Calculated properties

Sn at the [0001]-tilt Σ7 (21-30) symmetric grain boundary in hcp Ru, substituting for Ru, 3.28 solute atoms per nm²
functional: r2SCAN meta-GGA
minimum Sn-Ru distance: 2.73 angstrom
Bader charge of the Sn solute: 0.60 e
extra boundary-normal displacement of the grains compared with the clean boundary (positive = expansion): 0.16 angstrom